| Formula | Space group | System | Functional | Remark | Result |
|---|---|---|---|---|---|
| Ti4ON | I41md | - | DFT (r2SCAN) | - | formation energy -1.70 eV per atom |
| NbLi5O5 | C2/m | - | hybrid DFT (HSE06) | - | computed smallest direct band-gap energy E_g,dir 5.15 eV |
| BePr2CaO5 | Pna21 | - | DD-RSH-CAM | 4f levels left out | computed energy by which the lowest direct gap exceeds the band gap with the DD-RSH-CAM functional 0.00 eV |
| AlGaMn | Amm2 | - | r2SCAN+DMFT at 600 K with a fixed double counting, paramagnetic, with an assumed rate for phonons | - | dc resistivity ρ at T = 600 K (DMFT) 116 μΩ cm |
| Bi2TiO5 | Cmc21 | bands: hse06, direction: fastest, kelvin: 600, field: 100, length: 50 | ensemble Monte Carlo (on r2SCAN's valleys corrected by HSE06) | - | longitudinal electron mobility (∥ E, Monte Carlo, 600 K) 21 cm²/(V s) |
| WAl2O6 | P-31m | - | DFT (r2SCAN) | - | shear elastic modulus 185 GPa; Young modulus 452 GPa |
| V5Ge | P42/mmc | - | DFT (r2SCAN) | - | formation energy -0.27 eV per atom |
| wurtzstannite ZnCu2GeS4 | - | - | AMSET without the carriers' screening of phonons (r2SCAN's bands fitted to HSE06's, with spin-orbit coupling) | - | hole mobility at p = 10¹⁹ cm⁻³ and 300 K (AMSET) 29 cm²/(V s) |
| AlTaOs2 | Fm-3m | - | Meep, on r2SCAN | - | extinction ratio of the wire-grid polariser at a wavelength of 365 nm 53.2 dB; WGP transmission T (λ = 365 nm) 48 % |
| W4Sr7O19 | C2/m | - | r2SCANh | - | computed energy band gap 4.06 eV |
| Nb3N2 | R-3c | temperature: 300 | Boltzmann equation in PET-MAD, on a structure that the potential relaxed and DFT didn't | without scattering by electrons; metallic, and in good metals electrons carry most of the heat; the lattice part leaves out scattering by electrons, so may be too high | κ_ph,b (300 K, MLIP + BTE) 40.51 W m⁻¹ K⁻¹; lattice contribution to the c-axis thermal conductivity at room temperature from Boltzmann transport theory with a machine learning potential (MLP) 45.18 W m⁻¹ K⁻¹ |
| Sc2OSe2 | C2/m | - | DFT (r2SCAN) | - | mass per unit volume 4.32 g/cm³; E_hull (compound itself excluded from the hull) 44 meV/atom; E_coh per atom 5.75 eV per atom |
| Al2Cu2TeS3 | C2 | (2 0 -1)-oriented surface | DFT (r2SCAN) | - | E_surf 0.48 J/m2 |
| alpha-AlBaF5 | - | - | DFT (r2SCAN) | - | computed energy band gap 8.69 eV |
| CdBaF4 | Cmc21 | - | a learned potential, harmonic, on a structure that the potential relaxed and DFT didn't | - | wavenumber of the lowest-lying q = 0 optical phonon computed with an ML potential (negative for an unstable mode) 62 cm-1; maximum phonon frequency at Γ from a machine-learned interatomic potential (no NAC) 447 cm-1; lowest phonon frequency at cell-doubling wavevectors from a machine-learning potential (negative if imaginary) 14 cm-1; frequency of the most unstable phonon mode with a machine-learned interatomic potential (negative, or 0 if all modes are stable) 0 cm-1; maximum phonon frequency (machine-learning potential) 499 cm-1; first moment of the normalised phonon DOS from a machine-learned potential 203 cm-1 |
| In3AgSb2Te2 | P-4m2 | - | HSEsol | - | computed smallest direct band-gap energy E_g,dir 0.44 eV; computed band gap in the presence of spin-orbit coupling 0.21 eV; mass per unit volume 5.91 g/cm³; E_hull (compound itself excluded from the hull) 7 meV/atom |